{"compound": "surface reaction AlHI_ads → AlI_ads + H_ads on single-crystal Mo(110)", "method": "harmonic transition-state theory on rev-vdW-DF2", "remark": "this method missed its lab check on barriers", "log10 of the backward rate constant in s⁻¹ (300 °C, per site at unit coverages)": 11.0}
{"compound": "the reaction SiBr3Cl* → SiBr2Cl* + Br* on Si-terminated tetragonal MoSi2(112)", "method": "harmonic transition-state theory on RPBE//rev-vdW-DF2", "log10 of the backward rate constant in s⁻¹ (300 °C, per site at unit coverages)": -6.5, "log10 of the reaction probability per collision from the gas (300 °C)": -12.7}
{"compound": "SiBrI2* → SiBrI* + I* on the Si/Ti-terminated C54-TiSi2(131) surface (lattice parameters a < b < c)", "method": "harmonic transition-state theory on rev-vdW-DF2", "remark": "this method missed its lab check on barriers; a bond is so stretched that an adsorbate may be little more than its pieces", "log10 of the backward rate constant in s⁻¹ (300 °C, per site at unit coverages)": 2.5}
{"compound": "the reaction Al(C2H5)3I* + ScI2* → Al(C2H5)2I* + Sc(C2H5)I2* on Al/Sc-terminated Al3Sc(111)", "method": "harmonic transition-state theory on rev-vdW-DF2", "remark": "this method missed its lab check on barriers; an adsorbate has partly split; the saddle is only one stage's, and another may be higher; DFT didn't follow the whole path", "log10 of the backward rate constant in s⁻¹ (300 °C, per site at unit coverages)": 1.6}
{"compound": "the reaction SiF4* → SiF3* + F* on Ru(0001)", "method": "harmonic transition-state theory on RPBE//rev-vdW-DF2", "remark": "DFT didn't follow the whole path", "log10 of the backward rate constant in s⁻¹ (300 °C, per site at unit coverages)": 7.8, "log10 of the reaction probability per collision from the gas (300 °C)": -13.1}
{"compound": "reaction AlH2(Me-amd)* → AlH(Me-amd)* + H* on Rh(111)", "system": "Me-amd: N,N'-dimethylacetamidinate", "method": "harmonic transition-state theory on RPBE//rev-vdW-DF2", "remark": "the path may not begin at the reactant's pose; no saddle was found on the path", "log10 of the backward rate constant in s⁻¹ (300 °C, per site at unit coverages)": 13.1, "log10 of the reaction probability per collision from the gas (300 °C)": 0.0}
{"compound": "reaction IrCp(CO)2* + O* → IrCp(CO)* + CO2* on Ir(111)", "method": "harmonic transition-state theory on RPBE//rev-vdW-DF2", "remark": "a lower minimum than the products' lies just after the saddle; only an estimate, as no saddle converged", "log10 of the backward rate constant in s⁻¹ (300 °C, per site at unit coverages)": 1.7}
{"compound": "the reaction CH3C(CH3)NH* → CH3C(CH3)N* + H* on Al-terminated Al3Ta(110)", "method": "harmonic transition-state theory on r²SCAN+rVV10//rev-vdW-DF2", "remark": "the same calculation in rev-vdW-DF2 missed its lab check on barriers; a structure isn't fully relaxed; the program warned about an electronic state; a lower minimum than the products' lies just after the saddle", "log10 of the backward rate constant in s⁻¹ (300 °C, per site at unit coverages)": 2.4}